{"formula": "ordered MgSe0.6Te0.4", "sg": "Imm2", "xc": "PBEsol", "formation energy from the elements [eV atom⁻¹]": -1.05}
{"formula": "NbRuIrCo intermetallic", "sg": "Pmmm", "case": "at 3 GPa", "xc": "optB88-vdW", "density of states within about 0.2 eV of the Fermi energy [states/eV per atom]": 0.878, "avg. Fermi velocity vF [10⁵ m/s]": 4.075}
{"formula": "Al3GaTeSe2S", "sg": "Pm", "xc": "PET-MAD-S 1.6+D3(BJ) (machine-learned potential)", "volume [Å3/atom]": 25.6}
{"formula": "W2IrRh intermetallic", "sg": "P4/mmm", "xc": "r²SCAN", "C13 [GPa]": 219.0, "C33 [GPa]": 571.5, "C44 [GPa]": 217.8, "Voigt-Reuss-Hill Poisson ratio ν_VRH": 0.270, "aggregate compressional wave velocity VP [km s⁻¹]": 5.604, "S-wave velocity of the polycrystalline material [km s⁻¹]": 3.147}
{"formula": "Al1 As1 In2 P2", "sg": "I-4m2", "xc": "PET-OMAD-S+D3(BJ) (machine-learned potential)", "remark": "without LO-TO splitting", "top zone-centre optical mode [cm⁻¹]": 412}
{"formula": "silver tin antimonide (Ag4SnSb)", "sg": "P4/mmm", "case": "+1.5% biaxial (110) strain at constant perpendicular cell length", "xc": "LDA", "density of states within about 0.2 eV of the Fermi energy [states/eV per atom]": 0.330, "ΔE vs. the undeformed cell [meV atom⁻¹]": 6.611, "mean in-plane stress (negative in compression) [GPa]": 3.524}
{"formula": "strontium indium aluminum selenide (SrInAlSe4)", "sg": "P4/nbm", "xc": "r²SCAN", "formation energy from the elements [eV atom⁻¹]": -1.35}
{"formula": "BaCa3Se4", "sg": "Cmmm", "case": "on the lattice of BaCa3S4", "xc": "r2SCAN+rVV10", "computed minimum direct band gap [eV]": 2.002}